V2MnRu3 (P4/mmm) by r2SCAN (remark: metallic, and in good metals electrons carry most of the heat) -> ratio of bulk modulus to shear modulus 2.01, P-wave velocity VP 6.30 km/s, transverse sound velocity 3.45 km/s, Debye velocity 3.85 km/s, θD 479 K, κL,min 1.3 W/(m·K)
BaLaCuS3 (Pnma) by r2SCAN -> ratio of bulk modulus to shear modulus 1.88, P-wave velocity VP 4.70 km/s, transverse sound velocity 2.62 km/s, Debye velocity 2.92 km/s, θD 302 K, κL,min 0.67 W/(m·K)
Sr4OI6 (P63mc) by r2SCAN+rVV10 -> ratio of bulk modulus to shear modulus 2.19, P-wave velocity VP 3.09 km/s, transverse sound velocity 1.65 km/s, Debye velocity 1.84 km/s, θD 168 K, κL,min 0.33 W/(m·K)
Ti2Ga3 (P4/m) by r2SCAN (remark: metallic, and in good metals electrons carry most of the heat) -> ratio of bulk modulus to shear modulus 1.51, P-wave velocity VP 5.85 km/s, transverse sound velocity 3.47 km/s, Debye velocity 3.84 km/s, θD 459 K, κL,min 1.1 W/(m·K)